TlBiTe2 (R-3m), (10-10) surface, 7.9 Å film / HSE03 (remark: doubtful: the step to a band edge, which was taken from another method's bands, may not hold here) / ionization potential (IP) 4.68 eV
WTe2, I substituting for Te in a sheet, under +2% of biaxial strain in its plane, 7.14% I / DFT-PBEsol (remark: doubtful) / E_vac − EF 3.57 eV
GaAl4P3As2 (R3m), (11-20) surface plane, film thickness 5.9 Å / DFT-PBEsol / ionization potential (IP) 5.45 eV
Sb2Te3 (R-3m), 2D sheet, 3-layer stack / PBE+D3(BJ) (remark: doubtful: the gap is so narrow that the bands may be inverted) / electron effective mass m* 0.09 mₑ